DFT results

(101) surface of α-cristobalite SiO2 with 4.9 Q³ silanols/nm², band of the O-H stretch of weakly hydrogen-bonded OH bonded to Si (the lower in wavenumber of 2 such; one mode per cell) at the reacting site after the step O-H* + MoCl5 → O-MoCl4* + HCl, cell area 1.6 nm² / PBEsol (remark: the product may have lower forms) / bond length averaged over the stretching bonds 0.983 Å